Simulation summary

compound  case  functional  remark  result
O vacancy with added N near the amorphous SiO2/amorphous InGaZnO4 interface  5.6 Å into the amorphous SiO2 from interface 1  TASK  one site in one model; one charge is only metastable; the passivant doesn't stay bonded at the defect; includes a wider rearrangement of the stack; an unsure charge correction; its depth differs with its charge; the same calculation in HSE06 missed its lab check  ε(+5/+4) − E_VBM, a-InGaZnO4 -0.29 eV; ε(+5/+3) − E_VBM, a-InGaZnO4 -0.53 eV
Al vacancy with added H near the amorphous Al2O3/amorphous InGaZnO4 interface  1.8 Å into the amorphous Al2O3 from interface 1  r²SCAN  one site in one model; a metastable level in HSE06; the glass itself may hold the carrier; the passivant doesn't stay bonded at the defect; its depth differs with its charge; the same calculation in HSE06 missed its lab check  ε(0/-1) − E_VBM, a-InGaZnO4 0.50 eV